First-principles data

Ca₂InTaO₆ [I4/m, no. 87], at the lattice parameters of Sr₂InTaO₆; DFT (r2SCAN); mean nearest-neighbor separation: 2.120 Å; mean bond length between the Ca site and its 8 nearest neighbours: 2.693 Å
IrIn [Pm-3m], +3% biaxial strain in the (001) plane; DFT (PBE); lowest optical-branch frequency at the BZ center (negative for an imaginary mode): 136.8 cm⁻¹
Ba2HgTeO6 [Fm-3m]; DFT (PBEsol) (remark: without LO-TO splitting); maximum zone-center phonon frequency (no LO-TO splitting): 686 cm⁻¹
CaHgOS [P6₃mc, no. 186]; DFT (PBEsol) (remark: doubtful); mean electronic dielectric constant ε_∞: 6.673; zero-frequency electronic refractive index (directional average): 2.583
Ta₂SiN [P4/mmm, no. 123]; DFT (PBE); crystal density: 11.96 g/cm^3; mean nearest-neighbor separation: 2.399 Å; unit-cell parameter a: 3.393 Å; c lattice constant: 4.875 Å; mean bond length between the Ta site and its 6 nearest neighbours: 2.412 Å
Ba₂ZrTiO₆ [P4mm, no. 99]; B3LYP; calculated lowest direct band-gap energy E_dir: 4.208 eV
Sr₄RuIrO₈ [C2/m, no. 12], (010)-plane biaxial strain: -1%; DFT (PBEsol); longest Ru bond length in the first coordination shell: 2.040 Å; strain component in the direction normal to (010): 0.917 %
open-framework Si (Si24) [Cmcm]; hybrid DFT (HSE06); calculated band gap: 1.08 eV; vs experiment: band gap = 1.3 eV (orthorhombic o-Si24 (CAS zeolite type), quasidirect, approximate)